Calculations on Cd2ZnS2Se (P3m1) (P = 1.5 GPa) with HSE06@PBE yield a calculated band gap of 1.61 eV.